Relaxed structures from a DFT study of these cases, among others:
- the reaction 1/2 S2(g) → S(surface) on a rearranged form of bare C54-TiSi2(001), after adsorbing 0.6 S per nm²
- the reaction S(g) → S(surface) on a rearranged form of bare C54-TiSi2(001), after adsorbing 0.6 S per nm²
- the reaction H2S(g) → S(surface) + H2(g) on a rearranged form of bare C54-TiSi2(001), after adsorbing 0.6 S per nm²
- the removal of one surface atom as Ti(g) on a rearranged form of bare C54-TiSi2(001), after adsorbing 0.6 S per nm²
- the removal of one surface atom as SiS(g) on a rearranged form of bare C54-TiSi2(001), after adsorbing 0.6 S per nm²
- the reaction 1/2 S2(g) → S(surface) on a rearranged form of bare C54-TiSi2(001), after adsorbing 3.8 S per nm²
- the reaction S(g) → S(surface) on a rearranged form of bare C54-TiSi2(001), after adsorbing 3.8 S per nm²
- the reaction H2S(g) → S(surface) + H2(g) on a rearranged form of bare C54-TiSi2(001), after adsorbing 3.8 S per nm²

They can include metastable forms and reference structures, such as a clean host or a free molecule. Learned potentials proposed many of the starting structures, and made any amorphous part.

The surface at one coverage (SSi64Ti32), relaxed in r2SCAN+rVV10 with the first 48 atoms held:
97
Lattice="12.5473 0 0 -1.763 12.492 0 0 0 26" pbc="T T F"
Si 4.962 0.254 2
Ti 2.242 0.781 2
Si 12.07 1.307 2
Si 9.447 1.816 2
Ti 6.727 2.342 2
Si 4.008 2.869 2
Si 1.384 3.377 2
Ti 11.212 3.904 2
Si 8.493 4.43 2
Si 5.869 4.939 2
Ti 3.15 5.465 2
Si 0.43 5.992 2
Si 10.354 6.5 2
Ti 7.634 7.027 2
Si 4.915 7.553 2
Si 2.292 8.062 2
Ti -0.428 8.588 2
Si 9.4 9.115 2
Si 6.776 9.623 2
Ti 4.057 10.15 2
Si 1.338 10.676 2
Si -1.286 11.184 2
Ti 8.542 11.711 2
Si 5.822 12.238 2
Ti 0 0 4.127
Si 9.828 0.527 4.127
Si 7.204 1.035 4.127
Ti 4.485 1.562 4.127
Si 1.765 2.088 4.127
Si 11.689 2.596 4.127
Ti 8.97 3.123 4.127
Si 6.25 3.65 4.127
Si 3.627 4.158 4.127
Ti 0.907 4.684 4.127
Si 10.735 5.211 4.127
Si 8.112 5.719 4.127
Ti 5.392 6.246 4.127
Si 2.673 6.773 4.127
Si 0.049 7.281 4.127
Ti 9.877 7.808 4.127
Si 7.158 8.334 4.127
Si 4.534 8.842 4.127
Ti 1.815 9.369 4.127
Si -0.905 9.896 4.127
Si 9.019 10.404 4.127
Ti 6.299 10.931 4.127
Si 3.58 11.457 4.127
Si 0.956 11.965 4.127
Si 8.081 2.026 6.203
Si 1.821 5.694 6.242
Ti 3.598 7.822 6.246
Si 0.873 8.368 6.242
Si 7.161 12.002 6.17
Ti 6.166 0.044 6.267
Si 3.42 0.475 6.324
Si 0.999 1.159 6.281
Ti 10.825 1.532 6.259
Si 5.502 2.616 6.287
Ti 2.81 3.101 6.319
Si 0.104 3.487 6.338
Si 9.937 4.077 6.314
Si 4.492 5.242 6.268
Ti 11.665 6.229 6.298
Si 8.915 6.802 6.273
Si 6.329 7.3 6.286
Si 10.76 8.855 6.276
Si 5.338 9.979 6.319
Si 2.727 10.389 6.29
Si 9.755 11.443 6.292
Ti 7.189 4.668 6.351
Ti 8.069 9.418 6.351
Ti -0.059 10.99 6.366
Si 12.487 0.137 8.182
Si 4.346 1.626 8.229
Si 9.527 2.65 8.331
Si -0.139 4.794 8.32
Ti 1.317 7.012 8.305
Si 11.172 7.648 8.348
Ti 8.188 12.385 8.319
Ti 6.96 1.674 8.367
Ti 5.013 4.034 8.416
Si 2.336 4.631 8.358
Ti 9.51 5.467 8.385
Si 6.719 6.154 8.444
Si 4.038 6.49 8.366
Si 3.017 9.03 8.409
Si 0.461 9.437 8.426
Si 5.536 11.397 8.386
Si 8.584 7.937 8.466
Ti 5.736 8.623 8.45
Ti 10.323 10.114 8.455
Ti 2.502 11.632 8.483
Si 7.494 4.057 9.115
Si 7.786 10.02 9.115
Si 0.044 11.583 9.187
S 10.958 3.991 9.73
Si 4.231 10.216 9.984

The surface at one coverage (S6Si64Ti32), relaxed in r2SCAN+rVV10 with the first 48 atoms held:
102
Lattice="12.5473 0 0 -1.763 12.492 0 0 0 26" pbc="T T F"
Si 4.962 0.254 2
Ti 2.242 0.781 2
Si 12.07 1.307 2
Si 9.447 1.816 2
Ti 6.727 2.342 2
Si 4.008 2.869 2
Si 1.384 3.377 2
Ti 11.212 3.904 2
Si 8.493 4.43 2
Si 5.869 4.939 2
Ti 3.15 5.465 2
Si 0.43 5.992 2
Si 10.354 6.5 2
Ti 7.634 7.027 2
Si 4.915 7.553 2
Si 2.292 8.062 2
Ti -0.428 8.588 2
Si 9.4 9.115 2
Si 6.776 9.623 2
Ti 4.057 10.15 2
Si 1.338 10.676 2
Si -1.286 11.184 2
Ti 8.542 11.711 2
Si 5.822 12.238 2
Ti 0 0 4.127
Si 9.828 0.527 4.127
Si 7.204 1.035 4.127
Ti 4.485 1.562 4.127
Si 1.765 2.088 4.127
Si 11.689 2.596 4.127
Ti 8.97 3.123 4.127
Si 6.25 3.65 4.127
Si 3.627 4.158 4.127
Ti 0.907 4.684 4.127
Si 10.735 5.211 4.127
Si 8.112 5.719 4.127
Ti 5.392 6.246 4.127
Si 2.673 6.773 4.127
Si 0.049 7.281 4.127
Ti 9.877 7.808 4.127
Si 7.158 8.334 4.127
Si 4.534 8.842 4.127
Ti 1.815 9.369 4.127
Si -0.905 9.896 4.127
Si 9.019 10.404 4.127
Ti 6.299 10.931 4.127
Si 3.58 11.457 4.127
Si 0.956 11.965 4.127
Ti 6.274 0 6.241
Si -0.007 3.607 6.237
Si 10.791 8.885 6.237
Si 3.555 0.513 6.28
Si 0.965 1.006 6.28
Ti 10.74 1.562 6.26
Si 8.07 2.087 6.283
Si 5.429 2.568 6.298
Ti 2.688 3.117 6.283
Si 9.884 4.128 6.309
Ti 7.182 4.673 6.281
Si 4.495 5.226 6.268
Si 1.825 5.709 6.284
Ti -0.882 6.246 6.299
Si 8.959 6.783 6.284
Si 6.289 7.266 6.268
Ti 3.602 7.82 6.281
Si 0.9 8.363 6.309
Ti 8.096 9.375 6.283
Si 5.355 9.924 6.298
Si 2.715 10.406 6.283
Ti 0.044 10.93 6.26
Si 9.819 11.486 6.28
Si 7.23 11.979 6.28
Si 3.562 1.873 8.333
Si 7.045 6.147 8.292
Si 3.739 6.345 8.292
Si 7.222 10.621 8.332
Si 11.445 0.464 8.396
Ti 8.49 0.772 8.413
Ti 0.608 2.341 8.394
Si 10.639 2.949 8.356
Si 7.363 3.179 8.357
Ti 4.943 3.968 8.396
Si 2.135 4.482 8.432
Si -0.333 4.854 8.394
Ti 9.57 5.469 8.442
Ti 1.214 7.023 8.442
Si 11.118 7.638 8.394
Si 8.65 8.009 8.432
Ti 5.842 8.524 8.395
Si 3.421 9.312 8.357
Si 0.145 9.543 8.356
Ti 10.176 10.151 8.394
Ti 2.295 11.72 8.413
Si -0.661 12.028 8.395
Si 5.88 1.2 8.509
Si 4.904 11.292 8.509
S 2.303 0.765 9.798
S 5.392 6.246 9.814
S 8.482 11.726 9.798
S 9.012 3.125 9.863
S 1.772 9.367 9.863
S -0.88 6.246 10.137

The surface at one coverage (S8Si64Ti32), relaxed in r2SCAN+rVV10 with the first 48 atoms held:
104
Lattice="12.5473 0 0 -1.763 12.492 0 0 0 26" pbc="T T F"
Si 4.962 0.254 2
Ti 2.242 0.781 2
Si 12.07 1.307 2
Si 9.447 1.816 2
Ti 6.727 2.342 2
Si 4.008 2.869 2
Si 1.384 3.377 2
Ti 11.212 3.904 2
Si 8.493 4.43 2
Si 5.869 4.939 2
Ti 3.15 5.465 2
Si 0.43 5.992 2
Si 10.354 6.5 2
Ti 7.634 7.027 2
Si 4.915 7.553 2
Si 2.292 8.062 2
Ti -0.428 8.588 2
Si 9.4 9.115 2
Si 6.776 9.623 2
Ti 4.057 10.15 2
Si 1.338 10.676 2
Si -1.286 11.184 2
Ti 8.542 11.711 2
Si 5.822 12.238 2
Ti 0 0 4.127
Si 9.828 0.527 4.127
Si 7.204 1.035 4.127
Ti 4.485 1.562 4.127
Si 1.765 2.088 4.127
Si 11.689 2.596 4.127
Ti 8.97 3.123 4.127
Si 6.25 3.65 4.127
Si 3.627 4.158 4.127
Ti 0.907 4.684 4.127
Si 10.735 5.211 4.127
Si 8.112 5.719 4.127
Ti 5.392 6.246 4.127
Si 2.673 6.773 4.127
Si 0.049 7.281 4.127
Ti 9.877 7.808 4.127
Si 7.158 8.334 4.127
Si 4.534 8.842 4.127
Ti 1.815 9.369 4.127
Si -0.905 9.896 4.127
Si 9.019 10.404 4.127
Ti 6.299 10.931 4.127
Si 3.58 11.457 4.127
Si 0.956 11.965 4.127
Si 0.912 1.059 6.248
Si 8.058 2.064 6.248
Si 9.882 4.181 6.248
Si 4.48 5.187 6.248
Si 6.304 7.305 6.248
Si 0.903 8.31 6.248
Si 2.727 10.428 6.248
Si 9.873 11.433 6.248
Ti 6.274 0 6.274
Si 3.59 0.536 6.289
Ti 10.759 1.562 6.309
Si 5.38 2.588 6.288
Ti 2.696 3.123 6.274
Si 0.012 3.659 6.289
Ti 7.181 4.684 6.309
Si 1.802 5.711 6.288
Ti -0.881 6.246 6.274
Si 8.982 6.782 6.288
Ti 3.604 7.808 6.309
Si 10.772 8.834 6.288
Ti 8.088 9.369 6.274
Si 5.404 9.905 6.288
Ti 0.026 10.931 6.309
Si 7.194 11.957 6.288
Si 6.117 1.456 8.319
Si 2.853 1.669 8.321
Si 2.539 4.579 8.32
Si 11.823 4.792 8.32
Si -1.038 7.702 8.32
Si 8.245 7.914 8.321
Si 7.932 10.826 8.32
Si 4.668 11.038 8.32
Si 11.32 0.186 8.426
Ti 8.638 0.802 8.42
Ti 0.332 2.32 8.422
Si 10.198 2.936 8.426
Si 7.742 3.309 8.427
Ti 5.06 3.925 8.421
Ti 9.302 5.443 8.421
Si 6.621 6.059 8.425
Si 4.165 6.432 8.426
Ti 1.483 7.048 8.421
Ti 5.724 8.566 8.421
Si 3.043 9.182 8.425
Si 0.587 9.555 8.426
Ti 10.453 10.171 8.421
Ti 2.147 11.689 8.421
Si -0.534 12.305 8.425
S 4.485 1.564 9.844
S 0.907 4.687 9.844
S 9.877 7.81 9.844
S 6.3 10.934 9.844
S 10.766 1.564 10.163
S 7.182 4.684 10.163
S 3.607 7.808 10.163
S 0.028 10.93 10.163

The surface at one coverage (S12Si64Ti32), relaxed in r2SCAN+rVV10 with the first 48 atoms held:
108
Lattice="12.5473 0 0 -1.763 12.492 0 0 0 26" pbc="T T F"
Si 4.962 0.254 2
Ti 2.242 0.781 2
Si 12.07 1.307 2
Si 9.447 1.816 2
Ti 6.727 2.342 2
Si 4.008 2.869 2
Si 1.384 3.377 2
Ti 11.212 3.904 2
Si 8.493 4.43 2
Si 5.869 4.939 2
Ti 3.15 5.465 2
Si 0.43 5.992 2
Si 10.354 6.5 2
Ti 7.634 7.027 2
Si 4.915 7.553 2
Si 2.292 8.062 2
Ti -0.428 8.588 2
Si 9.4 9.115 2
Si 6.776 9.623 2
Ti 4.057 10.15 2
Si 1.338 10.676 2
Si -1.286 11.184 2
Ti 8.542 11.711 2
Si 5.822 12.238 2
Ti 0 0 4.127
Si 9.828 0.527 4.127
Si 7.204 1.035 4.127
Ti 4.485 1.562 4.127
Si 1.765 2.088 4.127
Si 11.689 2.596 4.127
Ti 8.97 3.123 4.127
Si 6.25 3.65 4.127
Si 3.627 4.158 4.127
Ti 0.907 4.684 4.127
Si 10.735 5.211 4.127
Si 8.112 5.719 4.127
Ti 5.392 6.246 4.127
Si 2.673 6.773 4.127
Si 0.049 7.281 4.127
Ti 9.877 7.808 4.127
Si 7.158 8.334 4.127
Si 4.534 8.842 4.127
Ti 1.815 9.369 4.127
Si -0.905 9.896 4.127
Si 9.019 10.404 4.127
Ti 6.299 10.931 4.127
Si 3.58 11.457 4.127
Si 0.956 11.965 4.127
Si 3.467 0.54 6.235
Si 8.023 2.112 6.223
Si 5.351 2.7 6.195
Si 5.39 9.805 6.197
Si 2.738 10.44 6.238
Ti 4.504 12.48 6.236
Ti 10.725 1.536 6.298
Ti 2.709 3.142 6.297
Si 9.942 4.144 6.286
Ti 7.166 4.662 6.312
Si 4.437 5.232 6.253
Si 1.806 5.742 6.285
Ti -0.853 6.229 6.299
Si 8.949 6.777 6.274
Si 6.362 7.29 6.267
Ti 3.594 7.829 6.286
Si 0.878 8.383 6.291
Si 10.835 8.818 6.285
Ti 8.061 9.372 6.271
Ti -0.024 10.95 6.281
Si 9.85 11.446 6.296
Si 7.22 11.959 6.285
Si 0.859 1.114 6.418
Si 0.059 3.531 6.418
S 5.768 1.235 8.126
Si 4.986 10.991 8.172
Si 9.924 2.808 8.334
Si 2.544 4.696 8.337
Si 6.4 5.965 8.271
Si 8.803 8.198 8.343
Si 11.005 0.046 8.395
Ti 8.286 0.787 8.409
Si 2.905 1.774 8.404
Si -0.337 4.969 8.41
Ti 9.373 5.483 8.395
Si 4.08 6.53 8.435
Ti 1.504 7.163 8.416
Si 11.039 7.442 8.399
Si 3.217 9.25 8.403
Si 0.862 9.833 8.372
Ti 10.437 10.142 8.413
Ti 2.448 11.813 8.415
Si -0.161 12.261 8.444
Si 7.642 3.401 8.52
Ti 4.962 3.885 8.482
Ti 5.867 8.572 8.49
Si 7.801 10.63 8.533
S 7.68 6.958 9.764
S -0.336 8.661 9.82
S 10.824 4.026 9.856
S 10.778 12.131 9.948
S 1.188 5.198 9.974
S 3.689 7.912 10.177
Ti 6.1 1.738 10.257
S 3.723 2.573 10.262
Si 5.6 11.644 10.362
S 6.692 4.002 10.451
S 6.913 9.928 10.527
S 3.549 11.927 10.935
S 8.342 0.918 10.961

The surface at one coverage (S18Si64Ti32), relaxed in r2SCAN+rVV10 with the first 48 atoms held:
114
Lattice="12.5473 0 0 -1.763 12.492 0 0 0 26" pbc="T T F"
Si 4.962 0.254 2
Ti 2.242 0.781 2
Si 12.07 1.307 2
Si 9.447 1.816 2
Ti 6.727 2.342 2
Si 4.008 2.869 2
Si 1.384 3.377 2
Ti 11.212 3.904 2
Si 8.493 4.43 2
Si 5.869 4.939 2
Ti 3.15 5.465 2
Si 0.43 5.992 2
Si 10.354 6.5 2
Ti 7.634 7.027 2
Si 4.915 7.553 2
Si 2.292 8.062 2
Ti -0.428 8.588 2
Si 9.4 9.115 2
Si 6.776 9.623 2
Ti 4.057 10.15 2
Si 1.338 10.676 2
Si -1.286 11.184 2
Ti 8.542 11.711 2
Si 5.822 12.238 2
Ti 0 0 4.127
Si 9.828 0.527 4.127
Si 7.204 1.035 4.127
Ti 4.485 1.562 4.127
Si 1.765 2.088 4.127
Si 11.689 2.596 4.127
Ti 8.97 3.123 4.127
Si 6.25 3.65 4.127
Si 3.627 4.158 4.127
Ti 0.907 4.684 4.127
Si 10.735 5.211 4.127
Si 8.112 5.719 4.127
Ti 5.392 6.246 4.127
Si 2.673 6.773 4.127
Si 0.049 7.281 4.127
Ti 9.877 7.808 4.127
Si 7.158 8.334 4.127
Si 4.534 8.842 4.127
Ti 1.815 9.369 4.127
Si -0.905 9.896 4.127
Si 9.019 10.404 4.127
Ti 6.299 10.931 4.127
Si 3.58 11.457 4.127
Si 0.956 11.965 4.127
Si -0.12 3.585 6.154
Si 1.937 5.743 6.238
Si 5.272 9.831 6.154
Si 7.329 11.989 6.238
Si 3.585 0.498 6.299
Si 0.958 1.069 6.256
Si 7.987 2.075 6.25
Si 5.339 2.651 6.305
Ti 2.689 3.137 6.298
Si 9.879 4.135 6.275
Si 4.509 5.262 6.286
Si 8.977 6.744 6.299
Si 6.35 7.315 6.256
Si 0.832 8.321 6.25
Si 10.731 8.897 6.305
Ti 8.081 9.383 6.298
Si 2.724 10.381 6.275
Si 9.901 11.508 6.286
Ti 10.741 1.563 6.36
Ti 7.18 4.689 6.354
Ti -0.863 6.229 6.355
Ti 3.585 7.809 6.36
Ti 0.025 10.935 6.354
Ti 4.529 12.475 6.355
Si 0.172 0.133 8.304
Si 2.781 1.485 8.314
Si 6.176 1.743 8.308
Si 8.852 3.018 8.262
S 2.269 4.455 8.287
Si 5.564 6.379 8.304
Si 8.174 7.731 8.314
Si -0.979 7.989 8.308
Si 1.697 9.264 8.262
S 7.661 10.701 8.287
Ti 8.403 0.581 8.401
Ti 0.531 2.626 8.376
Ti 1.248 6.827 8.401
Ti 5.923 8.872 8.376
Ti 4.777 3.914 8.53
S -0.673 4.936 8.511
Ti 9.418 5.472 8.46
Ti 10.169 10.16 8.53
S 4.719 11.182 8.511
Ti 2.263 11.718 8.46
Si 10.749 1.534 9.045
S 7.109 4.741 8.966
Si 3.593 7.78 9.045
S -0.046 10.987 8.966
S 4.471 1.442 9.775
S 9.864 7.688 9.775
Si -0.172 5.06 10.605
Si 5.22 11.306 10.605
Si 10.394 0.014 10.847
Si 3.239 6.26 10.847
Si 11.239 2.651 11.048
S 0.806 3.184 10.975
S 4.088 4.404 10.968
Si 4.084 8.897 11.048
S 6.198 9.43 10.975
S 9.48 10.65 10.968
S 8.128 0.488 11.084
S 0.973 6.734 11.083
S 10.453 4.656 11.456
S 3.298 10.902 11.456
S 10.942 1.231 12.566
S 3.786 7.477 12.566

The surface at one coverage (S18Si64Ti32), relaxed in r2SCAN+rVV10 with the first 48 atoms held:
114
Lattice="12.5473 0 0 -1.763 12.492 0 0 0 26" pbc="T T F"
Si 4.962 0.254 2
Ti 2.242 0.781 2
Si 12.07 1.307 2
Si 9.447 1.816 2
Ti 6.727 2.342 2
Si 4.008 2.869 2
Si 1.384 3.377 2
Ti 11.212 3.904 2
Si 8.493 4.43 2
Si 5.869 4.939 2
Ti 3.15 5.465 2
Si 0.43 5.992 2
Si 10.354 6.5 2
Ti 7.634 7.027 2
Si 4.915 7.553 2
Si 2.292 8.062 2
Ti -0.428 8.588 2
Si 9.4 9.115 2
Si 6.776 9.623 2
Ti 4.057 10.15 2
Si 1.338 10.676 2
Si -1.286 11.184 2
Ti 8.542 11.711 2
Si 5.822 12.238 2
Ti 0 0 4.127
Si 9.828 0.527 4.127
Si 7.204 1.035 4.127
Ti 4.485 1.562 4.127
Si 1.765 2.088 4.127
Si 11.689 2.596 4.127
Ti 8.97 3.123 4.127
Si 6.25 3.65 4.127
Si 3.627 4.158 4.127
Ti 0.907 4.684 4.127
Si 10.735 5.211 4.127
Si 8.112 5.719 4.127
Ti 5.392 6.246 4.127
Si 2.673 6.773 4.127
Si 0.049 7.281 4.127
Ti 9.877 7.808 4.127
Si 7.158 8.334 4.127
Si 4.534 8.842 4.127
Ti 1.815 9.369 4.127
Si -0.905 9.896 4.127
Si 9.019 10.404 4.127
Ti 6.299 10.931 4.127
Si 3.58 11.457 4.127
Si 0.956 11.965 4.127
Si 1.043 1.079 6.21
Si -0.095 3.613 6.224
Si 4.379 5.18 6.215
Si 1.852 5.725 6.223
Si 6.428 7.297 6.187
Ti 8.082 9.383 6.226
Si 5.44 9.827 6.204
Si 9.778 11.42 6.185
Si 3.573 0.548 6.278
Ti 10.749 1.585 6.294
Si 8.118 2.045 6.299
Si 9.832 4.223 6.295
Ti 7.159 4.716 6.347
Si 9.008 6.829 6.287
Ti 3.606 7.825 6.334
Si 0.925 8.286 6.323
Si 10.783 8.838 6.349
Si 2.664 10.383 6.265
Ti -0.002 10.963 6.345
Si 7.183 11.957 6.304
Ti 4.515 12.432 6.304
Si 5.355 2.565 6.38
Ti 2.681 3.119 6.362
Ti -0.841 6.227 6.357
Si 1.076 4.472 8.097
Si 4.305 10.42 8.124
Si 10.725 3.341 8.275
Si 0.183 9.348 8.328
Si 7.304 10.514 8.315
S 11.112 0.421 8.35
Si 5.894 1.222 8.406
Si 7.425 3.097 8.383
Ti 5.076 4.198 8.392
S 3.925 6.693 8.406
Si 8.712 8.21 8.367
Ti 5.85 8.325 8.413
Ti 9.324 5.544 8.515
S 6.866 5.965 8.468
Ti 1.452 6.991 8.484
Ti 10.261 10.458 8.464
Ti 1.985 11.495 8.472
S -0.4 12.178 8.481
Ti 8.685 0.782 8.579
Ti 0.398 2.098 8.604
Si 2.952 2.694 8.921
S 11.605 6.336 8.895
Si 10.843 8.266 9.602
S 9.02 3.312 9.846
S 1.759 9.361 9.775
S 4.286 0.991 9.864
Si 7.473 8.773 10.481
Si 8.108 11.002 10.509
Si 1.559 3.36 10.772
S 8.542 0.102 10.896
S -0.242 2.332 10.902
S 5.195 4.531 10.893
Si 8.83 6.849 10.915
S 10.139 11.085 10.881
S 1.724 5.584 11.014
S 5.452 8.182 11.02
S 10.645 7.779 11.679
Si 5.863 6.272 12.004
Si 3.423 4.839 12.102
S 2.648 2.974 12.647
S 7.817 6.051 12.726
S 4.346 6.125 13.52

The surface at one coverage (S24Si64Ti32), relaxed in r2SCAN+rVV10 with the first 48 atoms held:
120
Lattice="12.5473 0 0 -1.763 12.492 0 0 0 26" pbc="T T F"
Si 4.962 0.254 2
Ti 2.242 0.781 2
Si 12.07 1.307 2
Si 9.447 1.816 2
Ti 6.727 2.342 2
Si 4.008 2.869 2
Si 1.384 3.377 2
Ti 11.212 3.904 2
Si 8.493 4.43 2
Si 5.869 4.939 2
Ti 3.15 5.465 2
Si 0.43 5.992 2
Si 10.354 6.5 2
Ti 7.634 7.027 2
Si 4.915 7.553 2
Si 2.292 8.062 2
Ti -0.428 8.588 2
Si 9.4 9.115 2
Si 6.776 9.623 2
Ti 4.057 10.15 2
Si 1.338 10.676 2
Si -1.286 11.184 2
Ti 8.542 11.711 2
Si 5.822 12.238 2
Ti 0 0 4.127
Si 9.828 0.527 4.127
Si 7.204 1.035 4.127
Ti 4.485 1.562 4.127
Si 1.765 2.088 4.127
Si 11.689 2.596 4.127
Ti 8.97 3.123 4.127
Si 6.25 3.65 4.127
Si 3.627 4.158 4.127
Ti 0.907 4.684 4.127
Si 10.735 5.211 4.127
Si 8.112 5.719 4.127
Ti 5.392 6.246 4.127
Si 2.673 6.773 4.127
Si 0.049 7.281 4.127
Ti 9.877 7.808 4.127
Si 7.158 8.334 4.127
Si 4.534 8.842 4.127
Ti 1.815 9.369 4.127
Si -0.905 9.896 4.127
Si 9.019 10.404 4.127
Ti 6.299 10.931 4.127
Si 3.58 11.457 4.127
Si 0.956 11.965 4.127
Si 0.986 1.028 6.12
Si 6.34 7.314 6.147
Si 5.363 2.621 6.248
Si -0.056 3.595 6.189
Si 9.916 4.217 6.239
Si 4.448 5.179 6.249
Si 1.004 8.257 6.242
Si 10.728 8.87 6.24
Ti 8.115 9.388 6.249
Si 9.845 11.438 6.247
Si 8.123 1.961 6.264
Ti 2.711 3.127 6.289
Si 1.86 5.668 6.254
Ti -0.874 6.219 6.319
Si 5.428 9.84 6.299
Si 2.789 10.453 6.259
Si 7.262 11.929 6.263
Ti 4.53 12.455 6.288
Si 3.53 0.56 6.362
Ti 10.795 1.614 6.41
Ti 7.174 4.747 6.351
Si 8.936 6.829 6.393
Ti 3.641 7.817 6.406
Ti 0.039 10.936 6.375
Si -0.476 8.363 8.062
Si 6.594 1.994 8.162
S 11.366 0.096 8.32
S 4.157 6.267 8.311
Ti 5.021 3.974 8.426
Ti 10.381 10.256 8.433
Ti 8.81 0.678 8.473
Si 3.697 1.781 8.532
Ti 9.467 5.464 8.488
Ti 1.538 6.878 8.459
Si 8.84 8.177 8.49
Si 6.979 9.74 8.5
Ti 2.3 11.721 8.48
Ti 1.135 1.002 8.575
S -0.495 5.387 8.562
Ti 6.455 6.999 8.639
S 2.931 9.141 8.635
S 4.761 12.275 8.647
S 10.031 2.915 8.661
Si 2.165 3.477 8.761
S 7.265 4.769 8.815
S 0.061 11.139 8.813
Si -0.377 3.171 9.297
Si 4.91 8.915 9.491
Si 7.011 10.725 10.687
S 9.111 0.301 10.847
S 9.939 6.168 10.816
S 1.986 6.617 10.835
Si 1.745 4.532 10.861
S 10.545 9.758 10.924
S 2.62 12.426 10.916
S 5.2 3.481 11.004
S 0.816 0.69 11.18
S 6.342 6.849 11.217
S 5.055 10.046 11.311
S -0.214 3.818 11.373
Si 2.766 0.319 12.114
Si 8.331 6.497 12.063
Si 8.714 9.856 12.124
Si -1.427 11.372 12.243
Si 3.421 3.653 12.278
Si 5.896 5.046 12.309
S 7.77 4.786 13.253
S 0.368 11.145 13.328
S 8.601 8.146 13.409
S 3.111 1.932 13.497
S 9.398 11.405 13.467
S 4.238 5.141 13.617
